Computed values

| Compound | Symmetry | System | Theory | Remark | Result |
|---|---|---|---|---|---|
| In3Se2S | Pnnm | - | r²SCAN+rVV10 | - | heat of formation -0.66 eV per atom |
| La2TeS2 | P-3m1 | - | DFT-HSE06 | - | calculated min. direct gap 3.03 eV; calculated band gap with SOC 2.50 eV |
| Mo8AuNa15O32 | C2/m | - | DFT-r2SCAN | - | rigidity modulus 31 GPa; modulus of elasticity in tension 78 GPa |
| Pd3Pb3Bi4 | R-3 | (2-1-13) surface | r²SCAN+rVV10 | - | WF 4.25 eV |
| IrSbSi22O48 | C2/m | - | r²SCAN0 | - | net spin moment 0.00 μB per atom |
| MgSi2O5 | C2/c | - | DFT-HSE06 | - | calculated min. direct gap 6.32 eV |
| Sr5Hf2N6 | C2/m | (11-1) surface | DFT-r2SCAN | perhaps lowered by a distortion | surface formation energy 0.50 J/m² |
| Sr2B2N3I | P21 | - | DFT-HSE06 | - | calculated min. direct gap 3.20 eV |
| V3Ni2Si | Fd-3m | - | DFT-r2SCAN | - | density ρ 6.64 g/cm3; formation energy with respect to competing phases 67 meV/atom; atomization energy per atom 5.02 eV per atom; D(EF) 0.61 per eV per atom |
| VO2(OH)·H2O | Pc | - | r²SCAN+rVV10 | - | rigidity modulus 28 GPa; modulus of elasticity in tension 71 GPa |
| Cs2MgHfS4 | Fddd | - | r²SCAN+rVV10 | - | density ρ 3.76 g/cm3; atomization energy per atom 4.45 eV per atom |
| Sc2Cu2SrBa2O5Se2 | Cmmm | - | DFT-r2SCAN | - | heat of formation -2.63 eV per atom |
| Lu3BiB4O12 (2-1-13) surface | R3 | - | DFT-r2SCAN | - | surface formation energy 1.05 J/m² |
| SnLi2O3 | Immm | - | DFT-r2SCAN | - | net spin moment 0.00 μB per atom |
| Hg2S4O4 | P21/m | - | r²SCAN+rVV10 | - | cell volume per atom 18.0 Å^3/atom |
| Sc3Cs2O2N2 | P21/m | - | r²SCAN+rVV10 | - | heat of formation -2.29 eV per atom |